| Formula | Space group | System | Theory | Surface energy [J/m^2] |
|---|---|---|---|---|
| tetragonal Cd$_{2}$SeTe$_{2}$Zn(1 0 0) surface | I$\bar{4}$m2 | film thickness 4.4 Å | optB88-vdW | 0.32 |
| Nb2AsP | Imm2 | (010) surface, 15.3 Å film | PBEsol | 2.63 |
| orthorhombic VCr$_{3}$ intermetallic | Cmcm | (0 0 1)-oriented surface, film thickness 8.1 Å | r2SCAN+rVV10 | 3.75 |
| Mg2HfPt3 | P-3m1 | (10-10) surface, 7.9 Å film | r2SCAN+D3(BJ)-ATM | 1.84 |